Q: What does r²SCAN+rVV10 give for the (100) facet of tetragonal CaSnP (P4/nmm, #129) (terminated by CaSnP over CaSnP)?
A: The direction-averaged surface stress (tensile positive) is 0.5 N/m.

Task: estimate the r2SCAN meta-GGA result for the (001) facet of orthorhombic Er₂Ni₂In (Cmmm, #65) (terminated by half a plane of Er over Ni₂In).
Answer: direction-averaged surface stress (tensile positive) 1.1 N/m